Computed values

Crystal	System	Functional	Remark	Stable charge state throughout the Si band gap [e]
SiO2 on Si(110)	Si dangling bond (backed by three Si, a centre of the Pb family) with added F near the interface, 0.9 Å into the Si from interface 2	hybrid DFT (HSE06)	one site in one model; shallow levels aren't counted; a lower structure may be missing	0.00
O vacancy with added 2 H near the interface of Al-doped HfO2/SiO2 on Si(001)	0.5 Å into the amorphous SiO2 from interface 2, the first interface of SiO2 with HfO2	HISS	one site in one model; shallow levels aren't counted	0.00